We ran DFT-LDA on HgAg₂ in P6̄m2 (remark: doubtful: it includes the strain energy of another functional's geometry) and found that its ΔE relative to P6/mmm is -23.50 meV per atom. When BiMn₂AsO₆ in Cmc2₁ is calculated with r2SCAN meta-GGA, the magnetic moment per atom is 0.0 μB per atom.